β-gallium oxide, Ga-site Hf paired with a H interstitial (Hf_Ga–Hᵢ), most stable configuration of each charge state
functional: HSE06
remark: not checked against measurements
formation energy relative to the unstrained crystal at -1.5% hydrostatic volume strain, defect charge 0: 204 meV
formation energy relative to the unstrained crystal at +1.5% hydrostatic volume strain, defect charge 0: -197 meV
E_form(ε_biax = -2%) − E_form(ε_biax = 0), (001) plane, q = 0: 477 meV
E_form(ε_biax = +2%) − E_form(ε_biax = 0), (001) plane, q = 0: -454 meV
formation energy relative to the unstrained crystal at -1% strain under [100] uniaxial stress, defect charge 0: 67 meV
formation energy relative to the unstrained crystal at +1% strain under [100] uniaxial stress, defect charge 0: -61 meV

diamond cubic silicon [Fd3̄m], Pt on a lattice site paired with a Li interstitial (Pt_Si–Liᵢ), most stable configuration of each charge state
functional: HSE06
remark: the spin is unsure
formation energy relative to the unstrained crystal at -1.5% hydrostatic volume strain, defect charge 0: 38 meV
formation energy relative to the unstrained crystal at +1.5% hydrostatic volume strain, defect charge 0: -38 meV
formation energy shift for q = 0 under -2% in-plane biaxial strain on (001), energetically preferred orientation: -114 meV
formation energy shift for q = 0 under +2% in-plane biaxial strain on (001), energetically preferred orientation: -280 meV
change in defect formation energy at -1% strain under uniaxial stress along [110] for charge state 0, most favorable orientation: -47 meV
change in defect formation energy at +1% strain under uniaxial stress along [110] for charge state 0, most favorable orientation: -106 meV

c-boron nitride, B-site C paired with B-site C (C_B–C_B), most stable configuration of each charge state
functional: HSE06
remark: not checked against measurements
formation energy relative to the unstrained crystal at -1.5% hydrostatic volume strain, charge +1, Fermi energy at the valence band edge: -5 meV
formation energy relative to the unstrained crystal at +1.5% hydrostatic volume strain, charge +1, Fermi energy at the valence band edge: 4 meV
E_f(ε) − E_f(0) for charge state q = +1 with EF at the VBM, biaxial strain ε = -2% in the (001) plane, most favorable orientation: 60 meV
E_f(ε) − E_f(0) for charge state q = +1 with EF at the VBM, biaxial strain ε = +2% in the (001) plane, most favorable orientation: 130 meV
strain-induced shift in formation energy for the lowest-energy defect orientation, uniaxial stress along [110], -1% strain, q = +1, EF = E_VBM: -26 meV
strain-induced shift in formation energy for the lowest-energy defect orientation, uniaxial stress along [110], +1% strain, q = +1, EF = E_VBM: -48 meV

θ-Al2O3 [C2/m], Hf on Al's site next to Mg on Al's site, in its lowest form at each charge
functional: HSE06
remark: not checked against measurements
formation energy relative to the unstrained crystal at -1.5% hydrostatic volume strain, defect charge 0: 305 meV
formation energy relative to the unstrained crystal at +1.5% hydrostatic volume strain, defect charge 0: -300 meV
E_form(ε_biax = -2%) − E_form(ε_biax = 0), (001) plane, q = 0: 593 meV
E_form(ε_biax = +2%) − E_form(ε_biax = 0), (001) plane, q = 0: -618 meV
formation energy relative to the unstrained crystal at -1% strain under [100] uniaxial stress, defect charge 0: 74 meV
formation energy relative to the unstrained crystal at +1% strain under [100] uniaxial stress, defect charge 0: -75 meV

α-quartz silica, Si-site Hf paired with Si-site Mg (Hf_Si–Mg_Si), most stable configuration of each charge state
functional: HSE06
remark: the pair may not be bound; not checked against measurements
formation energy relative to the unstrained crystal at -1.5% hydrostatic volume strain, charge -2, Fermi energy at the valence band edge: 114 meV
formation energy relative to the unstrained crystal at +1.5% hydrostatic volume strain, charge -2, Fermi energy at the valence band edge: -114 meV
change in defect formation energy at -2% biaxial strain in the (001) plane for charge state -2, with the Fermi level at the VBM: 340 meV
change in defect formation energy at +2% biaxial strain in the (001) plane for charge state -2, with the Fermi level at the VBM: -368 meV
strain-induced shift in formation energy for the lowest-energy defect orientation, uniaxial stress along [100], -1% strain, q = -2, EF = E_VBM: 42 meV
strain-induced shift in formation energy for the lowest-energy defect orientation, uniaxial stress along [100], +1% strain, q = -2, EF = E_VBM: -148 meV

bcc Fe [Im-3m], Y on Fe's site
functional: RPBE
remark: this method missed its lab check
change in defect formation energy at -1.5% volumetric strain under hydrostatic deformation: 256 meV
change in defect formation energy at +1.5% volumetric strain under hydrostatic deformation: -255 meV
ΔEf at -2% biaxial strain in the (110) plane: 399 meV
ΔEf at +2% biaxial strain in the (110) plane: -365 meV
ΔEf at -1% strain under uniaxial stress along [100]: 51 meV
ΔEf at +1% strain under uniaxial stress along [100]: -52 meV

wurtzite ZnO [P63mc], N on O's site next to S on O's site, in its lowest form at each charge
functional: HSE06
remark: not checked against measurements
formation energy relative to the unstrained crystal at -1.5% hydrostatic volume strain, charge +1, Fermi energy at the valence band edge: 208 meV
formation energy relative to the unstrained crystal at +1.5% hydrostatic volume strain, charge +1, Fermi energy at the valence band edge: -213 meV
change in defect formation energy at -2% biaxial strain in the (001) plane for charge state +1, with the Fermi level at the VBM: 123 meV
change in defect formation energy at +2% biaxial strain in the (001) plane for charge state +1, with the Fermi level at the VBM: -210 meV
strain-induced shift in formation energy for the lowest-energy defect orientation, uniaxial stress along [100], -1% strain, q = +1, EF = E_VBM: -51 meV
strain-induced shift in formation energy for the lowest-energy defect orientation, uniaxial stress along [100], +1% strain, q = +1, EF = E_VBM: -75 meV

ferroelectric orthorhombic hafnium oxide, Hf-site La paired with Hf-site Ta (La_Hf–Ta_Hf), most stable configuration of each charge state
functional: HSE06
remark: the supercell may bias an open shell's anisotropy; not checked against measurements
formation energy relative to the unstrained crystal at -1.5% hydrostatic volume strain, charge -3, Fermi energy at the valence band edge: 374 meV
formation energy relative to the unstrained crystal at +1.5% hydrostatic volume strain, charge -3, Fermi energy at the valence band edge: -356 meV
change in defect formation energy at -2% biaxial strain in the (001) plane for charge state -3, with the Fermi level at the VBM: 298 meV
change in defect formation energy at +2% biaxial strain in the (001) plane for charge state -3, with the Fermi level at the VBM: -376 meV
strain-induced shift in formation energy for charge state q = -3 with EF at the valence band maximum, uniaxial stress along [100], ε = -1%: 24 meV
strain-induced shift in formation energy for charge state q = -3 with EF at the valence band maximum, uniaxial stress along [100], ε = +1%: -26 meV

3C-SiC [F-43m], Al on Si's site next to C on Si's site, in its lowest form at each charge
functional: HSE06
remark: not checked against measurements
formation energy relative to the unstrained crystal at -1.5% hydrostatic volume strain, defect charge 0: -139 meV
formation energy relative to the unstrained crystal at +1.5% hydrostatic volume strain, defect charge 0: 132 meV
formation energy shift for q = 0 under -2% in-plane biaxial strain on (001), energetically preferred orientation: -328 meV
formation energy shift for q = 0 under +2% in-plane biaxial strain on (001), energetically preferred orientation: 133 meV
change in defect formation energy at -1% strain under uniaxial stress along [110] for charge state 0, most favorable orientation: -101 meV
change in defect formation energy at +1% strain under uniaxial stress along [110] for charge state 0, most favorable orientation: 36 meV

zinc-blende gallium arsenide [F4̄3m], Ga-on-As antisite defect paired with a vacancy on the As sublattice (Ga_As–V_As), most stable configuration of each charge state
functional: HSE06
formation energy relative to the unstrained crystal at -1.5% hydrostatic volume strain, defect charge 0: -54 meV
formation energy shift for q = 0 under -2% in-plane biaxial strain on (001), energetically preferred orientation: -160 meV
change in defect formation energy at -1% strain under uniaxial stress along [110] for charge state 0, most favorable orientation: -106 meV
change in defect formation energy at +1% strain under uniaxial stress along [110] for charge state 0, most favorable orientation: -56 meV

HZO (HfZrO₄) [Pc], O-site C paired with Hf-site Sc (C_O–Sc_Hf), ordered alloy, lowest-energy configuration for each charge state
functional: HSE06
remark: the pair may not be bound; not checked against measurements
formation energy relative to the unstrained crystal at -1.5% hydrostatic volume strain, charge -3, Fermi energy at the valence band edge: 228 meV
formation energy relative to the unstrained crystal at +1.5% hydrostatic volume strain, charge -3, Fermi energy at the valence band edge: -210 meV
change in defect formation energy at -2% biaxial strain in the (001) plane for charge state -3, with the Fermi level at the VBM: 280 meV
change in defect formation energy at +2% biaxial strain in the (001) plane for charge state -3, with the Fermi level at the VBM: -278 meV
strain-induced shift in formation energy for charge state q = -3 with EF at the valence band maximum, uniaxial stress along [100], ε = -1%: -29 meV
strain-induced shift in formation energy for charge state q = -3 with EF at the valence band maximum, uniaxial stress along [100], ε = +1%: 24 meV